Calculated properties

DFT (r2SCAN) run on Zn5Ga2 in I4/mmm finished: states at the Fermi level = 0.28 per eV per atom
DFT (r2SCAN) run on LaYRh4Sn2 in P-6m2 finished: states at the Fermi level = 0.52 per eV per atom
DFT (r2SCAN) run on CoNi2 in Cmcm finished: states at the Fermi level = 0.88 per eV per atom
DFT (r2SCAN) run on VPd5P in P4/mmm finished: states at the Fermi level = 0.44 per eV per atom
DFT (r2SCAN) run on Mg2AgAu5 in I4/mmm finished: states at the Fermi level = 0.28 per eV per atom
DFT (r2SCAN) run on Ti2Mn2Fe2GeSi in P-4m2 finished: states at the Fermi level = 0.54 per eV per atom
DFT (r2SCAN) run on Fe4Ni15Pt in P4/mmm finished: states at the Fermi level = 0.71 per eV per atom
r2SCAN+rVV10 run on La3CoBi in Pm-3m finished: states at the Fermi level = 0.64 per eV per atom
DFT (r2SCAN) run on ZrNiP in P63/mmc finished: states at the Fermi level = 0.56 per eV per atom
DFT (r2SCAN) run on Ca3Au2Sn4 in C2/m finished: states at the Fermi level = 0.39 per eV per atom
DFT (r2SCAN) run on Sr2MgPt7P3 in I-4m2 finished: states at the Fermi level = 0.39 per eV per atom
DFT (r2SCAN) run on Co7P4 in P-6m2 finished: states at the Fermi level = 0.37 per eV per atom
DFT (r2SCAN) run on Ti3Ni5P4 in Pm finished: states at the Fermi level = 0.46 per eV per atom
DFT (r2SCAN) run on La2Au7Al12 in P-3 finished: states at the Fermi level = 0.33 per eV per atom
DFT (r2SCAN) run on BaCuGe2 in R-3m finished: states at the Fermi level = 0.30 per eV per atom
DFT (r2SCAN) run on SrRhAgGe in P4/nmm finished: states at the Fermi level = 0.44 per eV per atom
DFT (r2SCAN) run on V4CH3 in R-3m finished: states at the Fermi level = 0.57 per eV per atom
DFT (r2SCAN) run on CoNi2PdAl4 in R-3m finished: states at the Fermi level = 0.40 per eV per atom
DFT (r2SCAN) run on YNiRhGe2 in P4/nmm finished: states at the Fermi level = 0.33 per eV per atom
DFT (r2SCAN) run on Mn7Pd9 in I4/mmm finished: states at the Fermi level = 0.25 per eV per atom
r2SCAN+rVV10 run on LiPu2Cl8 in C2/m finished: states at the Fermi level = 0.51 per eV per atom
DFT (r2SCAN) run on SrCaPdPt in Amm2 finished: states at the Fermi level = 0.19 per eV per atom
DFT (r2SCAN) run on Pd6Zn2Bi in C2/m finished: states at the Fermi level = 0.54 per eV per atom
r2SCAN+rVV10 run on Ba3Au2As4 in C2/m finished: states at the Fermi level = 0.089 per eV per atom
DFT (r2SCAN) run on Sr2Pt2Zn3 in C2/m finished: states at the Fermi level = 0.40 per eV per atom
DFT (r2SCAN) run on CaYIn2 in Fm-3m finished: states at the Fermi level = 0.48 per eV per atom
DFT (r2SCAN) run on Ag3Ti3S8 in R-3m finished: states at the Fermi level = 0.34 per eV per atom
DFT (r2SCAN) run on Ta3Rh5 in Cmmm finished: states at the Fermi level = 0.68 per eV per atom
DFT (r2SCAN) run on MnSn2 in I4/mcm finished: states at the Fermi level = 0.36 per eV per atom
DFT (r2SCAN) run on Ba2Sr2Pt in P4/mmm finished: states at the Fermi level = 0.72 per eV per atom
DFT (r2SCAN) run on Pd5Cu4Al in P4/mmm finished: states at the Fermi level = 0.25 per eV per atom
DFT (r2SCAN) run on Gd3In5 in Cmcm finished: states at the Fermi level = 0.53 per eV per atom